Simulation summary

compound & theory & remark & activation barrier from the adsorbed reactant [eV] \\
\hline
decomposition of surface-bound CHCHCHCHC to surface-bound CCHCHCHC and hydrogen adatom on Ru(10-15) & r2SCAN+rVV10//rev-vdW-DF2 & the same calculation in rev-vdW-DF2 missed its lab check & 0.06 \\